## TaOI2 [#12], temperature: 300
Boltzmann equation in PET-MAD, on a structure that the potential relaxed and DFT didn't results
mean LTC at room temperature (phonon Boltzmann equation, machine-learned force field): 10.24 W/mK
lattice thermal conductivity along the most conductive direction at room temperature from the Boltzmann transport equation with a machine-learned potential: 18.42 W/mK
lattice thermal conductivity along the least conductive direction at room temperature (BTE, machine-learned potential): 0.53 W/mK
lattice thermal conductivity anisotropy ratio κ_max/κ_min at room temperature (BTE, machine-learned potential): 34.95
Tr(κ_L)/3 of the isotope-pure crystal at room temperature from the phonon Boltzmann equation with an ML interatomic potential: 10.24 W/mK
mean frequency-normalised phonon linewidth at room temperature from MLIP-based Boltzmann transport: 1.4 %

## BaB8O6 [#12], temperature: 300
Boltzmann equation in PET-MAD, on a structure that the potential relaxed and DFT didn't results
mean LTC at room temperature (phonon Boltzmann equation, machine-learned force field): 6.65 W/mK
Tr(κ_L)/3 of the isotope-pure crystal at room temperature from the phonon Boltzmann equation with an ML interatomic potential: 7.13 W/mK
mean frequency-normalised phonon linewidth at room temperature from MLIP-based Boltzmann transport: 2.0 %
fractional contribution of the wave-like channel to κ_ph at room temperature from the BTE using a machine-learning potential (MLP): 5 %
relative contribution of four-phonon processes to the scattering of heat-carrying modes at room temperature, from the Boltzmann transport equation with a machine-learned potential: 6 %
thermal-conductivity-weighted median phonon mean free path at room temperature from the BTE with a machine-learning interatomic potential: 12.0 nm

## MgCdC2O6 [P-1], temperature: 300
Boltzmann equation in PET-MAD, on a structure that the potential relaxed and DFT didn't results
mean LTC at room temperature (phonon Boltzmann equation, machine-learned force field): 3.05 W/mK
lattice thermal conductivity along the most conductive direction at room temperature from the Boltzmann transport equation with a machine-learned potential: 3.33 W/mK
lattice thermal conductivity along the least conductive direction at room temperature (BTE, machine-learned potential): 2.73 W/mK
lattice thermal conductivity anisotropy ratio κ_max/κ_min at room temperature (BTE, machine-learned potential): 1.22
Tr(κ_L)/3 of the isotope-pure crystal at room temperature from the phonon Boltzmann equation with an ML interatomic potential: 3.08 W/mK
mean frequency-normalised phonon linewidth at room temperature from MLIP-based Boltzmann transport: 2.1 %

## mercury indium sulfide thiospinel, temperature: 300
Boltzmann equation in PET-MAD, on a structure that the potential relaxed and DFT didn't results
mean LTC at room temperature (phonon Boltzmann equation, machine-learned force field): 1.19 W/mK
lattice thermal conductivity along the most conductive direction at room temperature from the Boltzmann transport equation with a machine-learned potential: 1.19 W/mK
lattice thermal conductivity along the least conductive direction at room temperature (BTE, machine-learned potential): 1.19 W/mK
lattice thermal conductivity anisotropy ratio κ_max/κ_min at room temperature (BTE, machine-learned potential): 1.00
Tr(κ_L)/3 of the isotope-pure crystal at room temperature from the phonon Boltzmann equation with an ML interatomic potential: 1.20 W/mK
mean frequency-normalised phonon linewidth at room temperature from MLIP-based Boltzmann transport: 4.2 %

## MgPtO3 [R-3], temperature: 300, grain: 20
Boltzmann equation in PET-MAD, on a structure that the potential relaxed and DFT didn't results
mean LTC at room temperature (phonon Boltzmann equation, machine-learned force field): 18.76 W/mK
lattice thermal conductivity along the most conductive direction at room temperature from the Boltzmann transport equation with a machine-learned potential: 21.74 W/mK
lattice thermal conductivity along the least conductive direction at room temperature (BTE, machine-learned potential): 12.81 W/mK
lattice thermal conductivity anisotropy ratio κ_max/κ_min at room temperature (BTE, machine-learned potential): 1.70
Tr(κ_L)/3 of the isotope-pure crystal at room temperature from the phonon Boltzmann equation with an ML interatomic potential: 18.94 W/mK
mean frequency-normalised phonon linewidth at room temperature from MLIP-based Boltzmann transport: 1.0 %

## K2NaMg3Sb3 [P-6], temperature: 300
Boltzmann equation in PET-MAD, on a structure that the potential relaxed and DFT didn't results
mean LTC at room temperature (phonon Boltzmann equation, machine-learned force field): 1.41 W/mK
lattice thermal conductivity along the most conductive direction at room temperature from the Boltzmann transport equation with a machine-learned potential: 2.32 W/mK
lattice thermal conductivity along the least conductive direction at room temperature (BTE, machine-learned potential): 0.96 W/mK
lattice thermal conductivity anisotropy ratio κ_max/κ_min at room temperature (BTE, machine-learned potential): 2.42
Tr(κ_L)/3 of the isotope-pure crystal at room temperature from the phonon Boltzmann equation with an ML interatomic potential: 1.42 W/mK
mean frequency-normalised phonon linewidth at room temperature from MLIP-based Boltzmann transport: 2.0 %

## Na2PbO3 (sodium plumbate) [#12], temperature: 300
Boltzmann equation in PET-MAD, on a structure that the potential relaxed and DFT didn't results
mean LTC at room temperature (phonon Boltzmann equation, machine-learned force field): 3.86 W/mK
lattice thermal conductivity along the most conductive direction at room temperature from the Boltzmann transport equation with a machine-learned potential: 4.76 W/mK
lattice thermal conductivity along the least conductive direction at room temperature (BTE, machine-learned potential): 2.78 W/mK
lattice thermal conductivity anisotropy ratio κ_max/κ_min at room temperature (BTE, machine-learned potential): 1.71
Tr(κ_L)/3 of the isotope-pure crystal at room temperature from the phonon Boltzmann equation with an ML interatomic potential: 3.86 W/mK
mean frequency-normalised phonon linewidth at room temperature from MLIP-based Boltzmann transport: 2.8 %

## Hg3AgCsO4 [#111], temperature: 300
Boltzmann equation in PET-MAD, on a structure that the potential relaxed and DFT didn't results
mean LTC at room temperature (phonon Boltzmann equation, machine-learned force field): 0.50 W/mK
lattice thermal conductivity along the most conductive direction at room temperature from the Boltzmann transport equation with a machine-learned potential: 0.54 W/mK
lattice thermal conductivity along the least conductive direction at room temperature (BTE, machine-learned potential): 0.41 W/mK
lattice thermal conductivity anisotropy ratio κ_max/κ_min at room temperature (BTE, machine-learned potential): 1.30
Tr(κ_L)/3 of the isotope-pure crystal at room temperature from the phonon Boltzmann equation with an ML interatomic potential: 0.50 W/mK
mean frequency-normalised phonon linewidth at room temperature from MLIP-based Boltzmann transport: 5.0 %